optB88-vdW//rev-vdW-DF2 run on surface step HCOOH* + Br* → HCOO* + HBr* on an Mo(110) slab carrying 5.3 preadsorbed Br atoms per nm², supercell area of 1.12 nm² (remark: the same calculation in rev-vdW-DF2 missed its lab check on clean surfaces' barriers; the layer rearranges into a higher form than its reference, and a lower one may exist) finished: activation barrier from the separately adsorbed reactants = 1.27 eV, reverse activation barrier from the separately adsorbed products = 0.41 eV, energy of the transition state less that on the clean surface, both relative to the gas = 1.09 eV
optB88-vdW//rev-vdW-DF2 run on *CH3CH + *O → *CH2CH + *OH on Ru(0001) (remark: the same calculation in rev-vdW-DF2 missed its lab check) finished: activation barrier from the separately adsorbed reactants = 1.46 eV